According to PBE, Ac$_2$O$_2$Se (Pnma) has a V/N of 22.8 Å^3/atom.
At the PBE level, LiCrF$_4$ (P2$_1$/c) shows a calculated energy band gap of 1.18 eV.
According to r2SCAN+rVV10, Rb2AgTmCl6 (Fm-3m) has a D$_{calc}$ of 3.81 g/cm³ and a signed distance to the hull of all other phases (positive above) of 13 meV per atom.
According to HSE06, BaTiF$_6$ (P4$_2$/mcm) has a calculated energy band gap of 7.00 eV.